Calculated properties

TbMgCo4 [F-43m], (111) surface by r²SCAN => adsorption energy of F by r2SCAN -2.332 eV
Nb$_5$Ge [Cmmm, No. 65] by r²SCAN => formation energy -0.19 eV per atom
Hf3C2 [C2/m] by r2SCAN+rVV10 => density 12.55 g/cm³, energy above competing phases -13 meV/atom, cohesive energy 8.05 eV/atom, states at Fermi level 0.33 per eV per atom
La$_2$GeH$_2$ [I4/mmm, No. 139], neutral vacant lanthanum site (VLa), La-rich limit by r²SCAN => formation energy 3.18 eV
Mg$_3$MnO$_4$ [C2/m, No. 12] by r2SCAN+U => volume 9.7 Å³ per atom
In$_2$Al$_4$O$_9$ [P$\bar{3}$c1, No. 165], magnesium at an interstitial site (Mg$_\text{i}$) by r²SCAN (remark: with one Al atom pushed out of its site) => voltage for one added Mg atom -1.28 V, volume that one added Mg atom takes up 21.3 Å³
Al8BiAs7 [F-43m] by r2SCAN+rVV10 => formation energy -0.49 eV per atom
BiVO4 [Pbcn] by G0W0@r2SCAN (with r2SCAN's spin-orbit coupling added) => theoretical least direct gap by G0W0 with spin-orbit coupling 3.94 eV, theoretical excess of the least direct gap over the band gap by G0W0 with spin-orbit coupling 0.07 eV